Computed values

Task: estimate the r2SCAN meta-GGA result for the recoil ejection of F from the surface of Cl-terminated Si(100)-(2×1) (initially one Cl per dimer atom) with 6.8 Cl atoms per nm² replaced by F (kick along the outward normal to the F atom, which has 1 F-Si bond to the surface and is outermost, 1.18 nm² cell at 0 K) (remark: this method missed its lab check on differences between elements' cohesive energies).
Answer: energy to remove a neutral F atom to infinity without relaxation 5.72 eV